compound & symmetry & system & theory & remark & result \\
\hline
Hf3TiPb2 & Fmm2 & - & PET-OMat-S (machine-learned potential) & without LO-TO splitting & highest zone-center phonon 234 cm-1 \\
Na2TlCl3 & Immm & - & MACE-MPA-0 (machine-learned potential) & - & bulk modulus 20 GPa \\
In₄CuNi & No. 123 & - & WC & - & density of states within about 0.2 eV of the Fermi level 0.361 states/eV per atom \\
Hf₂MgC & No. 166 & - & HSEsol & - & density of states within about 0.2 eV of the Fermi level 0.350 states/eV per atom; mean Fermi velocity 4.529 10⁵ m/s \\
ZnNb₂Ta₃ & No. 123 & - & r2SCAN+SOC & - & volume 17.3 Å³/atom \\
NaLiAu2F8 & C2/m & +3.6% biaxial strain in the (001) plane, other dimensions held & DFT (r2SCAN) & - & lowest optical phonon at the zone centre (negative if imaginary) -88.93 cm⁻¹ \\
SnLi₂K₂Se₄ & No. 12 & - & HSE12 & - & computed smallest direct gap 1.450 eV \\
TaAgCl₆ & No. 148 & - & BEEF-vdW & - & elastic constant C13 10.38 GPa; elastic constant C33 32.40 GPa; elastic constant C44 4.72 GPa; Poisson's ratio (Hill average) 0.333; longitudinal speed of sound in a polycrystal 2.498 km/s; transverse speed of sound in a polycrystal 1.250 km/s \\